Computed values

We ran r²SCAN ΔSCF on a Ga atom (neighbours O at 1.81, 1.87 and 1.92 Å; H at 1.62 Å; nearest metal Zn at 2.68 Å; 1.62 Å from the defect) at an O vacancy holding one H (charge -1; as H on metal; the missing O was bonded to 1 In, 1 Ga and 2 Zn; nearest metals Zn at 1.7 Å, Zn at 1.8 Å, Ga at 1.8 Å, In at 2.6 Å and Zn at 3.3 Å) in InGaZnO4 quenched into the amorphous state at 270 K ps⁻¹ (remark: not checked against measurements; a learned potential made the glass; it may ionize in a larger cell; metals trap two of the electrons, and in HSE06 such forms are almost never as stable as charge +1; without the cell's charged background, about 0.2 eV higher per unit of positive charge) and found that its XPS chemical shift ΔEb of the Ga 2p level relative to its mean in the defect-free film is -0.23 eV.